{"formula": "La2O9Se3", "sg": "Cc", "xc": "Boltzmann equation in the hybrid HSE06", "off-diagonal share of the phonon thermal conductivity at 300 K calculated with HSE06 [%]": 35, "HSE06 Boltzmann-transport lattice thermal conductivity anisotropy (highest/lowest direction) at 300 K": 1.46, "HSE06 Boltzmann-transport lattice thermal conductivity κl along the poorest-conducting direction at 300 K [W/mK]": 0.86, "HSE06 average phonon linewidth-to-frequency ratio at 300 K [%]": 4.3, "average κL at 300 K (HSE06, BTE) [W/mK]": 1.09}
{"formula": "Mg2O8V2Zn", "sg": "Cmce", "xc": "Boltzmann equation in the hybrid HSE06", "off-diagonal share of the phonon thermal conductivity at 300 K calculated with HSE06 [%]": 18, "HSE06 Boltzmann-transport lattice thermal conductivity anisotropy (highest/lowest direction) at 300 K": 1.18, "HSE06 Boltzmann-transport lattice thermal conductivity κl along the poorest-conducting direction at 300 K [W/mK]": 3.09, "HSE06 average phonon linewidth-to-frequency ratio at 300 K [%]": 2.9, "average κL at 300 K (HSE06, BTE) [W/mK]": 3.43}